DFT results

Q: What does r2SCAN give for the O_N defect in NbO-type WN (1 in 12)?
A: The substitution energy is -2.2 eV.

Q: What does PET-OMat-S (machine-learned potential) give for the S_Cl defect in CoAgRb2Cl6 [Fm-3m] (1 in 24)?
A: The substitution energy is 2.2 eV.

Q: What does r²SCAN+D3(BJ) give for Ir substituting for Ru in Sr2CaRuO6 [P21/c] (1 in 4) (remark: doubtful: it includes the strain energy of another functional's geometry)?
A: The substitution energy is 0.5 eV.

Task: estimate the HSE06 result for Re substituting for V in tetragonal scheelite BiVO4 [I41/a] (1 in 4) (remark: doubtful: it includes the strain energy of another functional's geometry).
Answer: substitution energy 4.8 eV

Q: What does PET-OMat-S (machine-learned potential) give for the Mg_Zn defect in ZnSr2Si2O7 [P-42_1m] (1 in 4)?
A: The substitution energy is -2.6 eV.

Q: What does r2SCAN give for the K_Ba defect in Al3MnBa [Pm-3m] (1 in 8)?
A: The substitution energy is 1.4 eV.

Q: What does rev-vdW-DF2 give for Re substituting for Ge in A15 V3Ge [Pm-3n] (1 in 8) (remark: doubtful: it includes the strain energy of another functional's geometry)?
A: The substitution energy is 0.0 eV.

Task: estimate the HSE06 result for the Nb_Zr defect in Ir2Zr [I4_1/amd] (1 in 8).
Answer: substitution energy 0.5 eV

Q: What does r2SCAN give for the Sn_P defect in Al3In3PAs5 [P1] (1 in 4)?
A: The substitution energy is 2.2 eV.

Task: estimate the mBEEF result for the Hf_Ca defect (next to 3 Ca, 1 Mg and 12 Pd) in Pd8MgCa3 [R3m] (1 in 12) (remark: doubtful: it includes the strain energy of another functional's geometry).
Answer: substitution energy 0.8 eV

Task: estimate the PBEsol result for P substituting for Te (site 1 of 3) in Cd2Hg2STe3 [Pmm2] (1 in 12).
Answer: substitution energy 1.1 eV

Q: What does PBEsol give for the Ta_Hf defect in CrHf2B6 [P-31m] (1 in 6)?
A: The substitution energy is 0.6 eV.

Task: estimate the PBEsol result for the O_S defect (site 1 of 2) in bowieite (Rh2S3) (1 in 24).
Answer: substitution energy 0.3 eV

Q: What does PET-OMat-S (machine-learned potential) give for Sc substituting for Ga in zinc-blende GaN [F-43m] (1 in 16)?
A: The substitution energy is -1.8 eV.

Q: What does r2SCAN give for Co substituting for Cu in Mn2Pd5Cu [I4/mmm] (1 in 4)?
A: The substitution energy is 0.4 eV.

Task: estimate the MACE-MPA-0 (machine-learned potential) result for the Cl_Se defect (next to 1 Pt and 2 Sn) in PtSn2VSe8 [P2/m] (1 in 16) (remark: doubtful: it includes the strain energy of another functional's geometry).
Answer: substitution energy -0.7 eV

Task: estimate the LAK result for the Cr_In defect in InN [F-43m] (1 in 16) (remark: doubtful: it includes the strain energy of another functional's geometry).
Answer: substitution energy 0.1 eV

Task: estimate the MACE-MPA-0 (machine-learned potential) result for Sn substituting for Al in Ga2AlAsSe3 [Cm] (1 in 6).
Answer: substitution energy 1.4 eV

Task: estimate the HSE06 result for the Pd_Sb defect in Sb2Se2Te [R-3m] (1 in 14) (remark: doubtful: it includes the strain energy of another functional's geometry).
Answer: substitution energy 0.4 eV

Q: What does PET-MAD-S 1.6 (machine-learned potential) give for the As_S defect (site 3 of 4) in SnPb7S8 [P4/mmm] (1 in 16)?
A: The substitution energy is 1.5 eV.

Q: What does HSE06 give for the Sc_Zr defect in GaPtZr [P-62c] (1 in 12)?
A: The substitution energy is -0.2 eV.

Q: What does LDA give for the P_Te defect (next to 3 Pd) in PdHfTe4 [P-3m1] (1 in 16) (remark: doubtful: it includes the strain energy of another functional's geometry)?
A: The substitution energy is 0.6 eV.

Task: estimate the vdW-DF2 result for the Si_P defect in Mg3Rb2GeP4 [C222] (1 in 16) (remark: doubtful: it includes the strain energy of another functional's geometry).
Answer: substitution energy 2.2 eV

Q: What does PET-OMat-S (machine-learned potential) give for Te substituting for As (next to 3 Ga and 1 In) in In3GaPAs3 [P3m1] (1 in 12)?
A: The substitution energy is 0.0 eV.

Task: estimate the HSE06 result for the Si_P defect (next to 2 Al and 2 B) in Al3BP3As [Pmm2] (1 in 12).
Answer: substitution energy 1.8 eV

Task: estimate the HSE06 result for the Si_N defect in In6NP5 [P3m1] (1 in 4).
Answer: substitution energy -0.4 eV

Task: estimate the PBEsol result for Ta substituting for Mo in A15 Mo3Sn [Pm-3n] (1 in 24).
Answer: substitution energy -0.4 eV

Task: estimate the LAK result for the Na_Mg defect (site 3 of 3) in Mg5P8 [C2/m] (1 in 20) (remark: doubtful: it includes the strain energy of another functional's geometry).
Answer: substitution energy 1.1 eV

Q: What does PBEsol give for the Se_Cl defect in PuCs2Cl6 [P-3m1] (1 in 18)?
A: The substitution energy is 2.4 eV.

Q: What does MACE-MPA-0 (machine-learned potential) give for B substituting for C in LaRu2Zn2C [P4/mmm] (1 in 4)?
A: The substitution energy is -0.7 eV.

Task: estimate the LAK result for the Cr_Hg defect in α-HgS (1 in 12) (remark: doubtful: it includes the strain energy of another functional's geometry).
Answer: substitution energy -0.8 eV

Q: What does r2SCAN give for the K_Sr defect (site 1 of 2) in ordered Ba0.25Sr0.75TiO3 [P4/mmm] (1 in 6)?
A: The substitution energy is 4.8 eV.